compound; space group; system; theory; result
In4SSeTe2; P3m1; +0.5% uniaxial strain along [11-20]; PBE+D3; "strain energy 0.097 meV/atom; uniaxial tensile stress (negative in compression) 0.211 GPa"
ZrMo2O8; -; sheet, +2% biaxial strain in its plane; PBE+D2; E_vac − E_CBM 5.5 eV
CuIr; R-3m; started as CuPt type; DFT (PBEsol); "length of lattice vector a 2.662 angstrom; lattice parameter c 12.69 angstrom; crystal density 16.37 g/cm3; average nearest-neighbor distance 2.614 angstrom; minimum nearest-neighbour distance for Ir 2.614 angstrom"
MgSnGe2Sb4; Cm; +1.5% uniaxial strain along [010]; SCAN; mean density of states in a window of roughly ±0.2 eV centred on EF 0.369 states/eV per atom